compound; space group; method; remark; net spin moment [μ_B/atom]
La2MgPd2 intermetallic; P4/mbm; r2SCAN+rVV10; -; 0.00
BeF2; Cmcm; r2SCAN+rVV10; -; 0.00
lithium bismuth zinc oxide Li3BiZn2O6; Fddd; r2SCAN+rVV10; -; 0.00
PrCsTeCl2; Pnma; r2SCAN+rVV10; 4f moments left out; 0.00
lanthanum zinc arsenide LaZn3As3; P63/mmc; r2SCAN; -; 0.00
hafnium aluminum boride Hf7Al3B20; P-6m2; r2SCAN; -; 0.00
Zr5Al4; P63/mcm; r2SCAN; -; 0.00
ScSm2Ba3Li3O9; C2/c; r2SCAN+rVV10; 4f moments left out; 0.00